Simulation summary

| Compound | Symmetry | Functional | Remark | Highest optical phonon frequency at Γ [1/cm] |
|---|---|---|---|---|
| Hf3Ti5Si8 | Pmm2 | SevenNet-0 (machine-learned potential) | doubtful: it relaxed to a cell whose proportions differ from the given one's by over 8%; without LO-TO splitting | 351 |